1. Sn4AuIn4Cu (C2), +1.5% biaxial strain parallel to (001): PET-OMat-S (machine-learned potential) atomic volume 25.5 Å³/atom
2. Ta2SrLi2S7 (I4/mmm): DFT-PBE (remark: without LO-TO splitting) highest Γ-point phonon frequency 388 1/cm
3. ZrSiC2 (P3m1), uniaxial [1-100] strain of +3%: DFT-PBE average transverse strain -0.692 %
4. CrSeO6 (Pmma): PET-OMat-S (machine-learned potential) (remark: without LO-TO splitting) highest Γ-point phonon frequency 1015 1/cm
5. BaPbCu2O4 (Amm2): DFT-PBE atomic volume 16.2 Å³/atom
6. Zn2Hg2S3Se (P3m1): Stillinger-Weber (force field) elastic constant C44 24.38 GPa, Poisson's ratio ν_H in the Hill approximation 0.345, longitudinal acoustic velocity (polycrystalline average) 4.204 km/s, transverse wave speed c_T in a polycrystalline solid 2.045 km/s, Debye characteristic temperature from elastic data 240.5 K
7. CdHgZn2S4 (Cm), -1.2% biaxial strain in the (010) plane: DFT (r2SCAN) atomic volume 22.3 Å³/atom
8. YbNaSe2 (R-3m): HSEsol (remark: 4f levels left out) computed direct band gap 3.851 eV